compound	system	theory	remark	peak total electron-impact ionisation cross-section [Å²]	electron ionization (EI) cross-section peak energy [eV]
gaseous AlBr3(py)	name: tribromo(pyridine)aluminium	binary-encounter-Bethe (BEB) theory on Hartree-Fock orbitals with an ωB97M-V threshold	not checked against measurements	25.5	68